Simulation summary

We ran rMS-RPBEl on Zr substituting for Ca in CaNi3Si2 in P6/mmm (1 in 6) and found that its density of states within about 0.4 eV of the Fermi level is 0.561 states/eV per atom.
We ran r2SCAN on antimony substituting for selenium (SbSe) (next to 3 Cd and 1 Hg) in Hg3Cd4S5Se2 in Cm (sublattice concentration 1/6) and found that its lattice constant a is 7.317 Å, its lattice constant b is 4.224 Å, its lattice constant c is 24.45 Å, its mean distance from the doped site to its 4 nearest neighbours is 2.726 Å and its change in volume per atom is 0.903 %.
When Pb2SrSe3 in Immm is calculated with PET-OMat-S (machine-learned potential), the volume is 30.6 Å³ per atom.
When inverse Heusler GaNiFe2 is calculated with LDA, the density of states within about 0.4 eV of the Fermi level is 0.767 states/eV per atom, the spin polarisation near the Fermi level is -31.75 % and the largest spin moment on one atom is 2.528 μB.
When Pt6TeSe5 in R32 is calculated with mBEEF (remark: doubtful: the cell and its end members may not have kept one structure), the energy of mixing from PtTe and PtSe in the P63/mmc structure is -0.291 meV/atom.
We ran PBEsol on C substituting for N (site 1 of 2) in Ga5AlN2As4 in Cm (1 in 6) (remark: doubtful: it relaxed to a cell whose proportions differ from the given one's by over 8%) and found that its density of states within about 0.4 eV of the Fermi level is 0.121 states/eV per atom.
We ran PBEsol on gold substituting for nickel (AuNi) (site 2 of 3) in Ni5Co in Cmmm (sublattice concentration 1/30) and found that its substitution energy is 0.66 eV.
When AlGa2InP2N2 in P2 is calculated with MACE-MPA-0 (machine-learned potential), the volume is 16.6 Å³ per atom.
When S substituting for As (site 2 of 2) in In7As4Sb3 in R3 (1 in 8) is calculated with HSE06, the calculated gap between filled and empty levels is 0.000 eV.
We ran r2SCAN on Al3Zn6Sr3Si2Ge in C2 and found that its calculated band gap is 0.00 eV.
When Mg2Sn2Pb4Te7S in P1 is calculated with PET-OMAD-S (machine-learned potential), the formation energy is -0.48 eV per atom.
When the (010) surface of SrScCuTe3 in P21/m (10.5 Å film) is calculated with optB88-vdW (remark: doubtful: it includes the strain energy of another functional's geometry), the surface energy is 0.74 J/m².
When lithium substituting for aluminum (LiAl) in AlPd2 in Pnma (sublattice concentration 1/8) is calculated with HSE06 (remark: doubtful: it includes the strain energy of another functional's geometry), the substitution energy is 1.43 eV.
When Mg3BN3 in P4/mmm is calculated with HSE06, the calculated smallest direct gap is 1.592 eV.
When the (100) surface of In8Sn3 in C2/m (15.3 Å film) is calculated with r2SCAN (remark: doubtful: the cells may differ in a second way, such as a distortion that only some of them made, so their differences needn't come from the stated change), the surface energy is 0.34 J/m².
When the (110) surface of GaMoO4 in I41md (9.2 Å thick) is calculated with PBEsol, the surface energy is 0.82 J/m².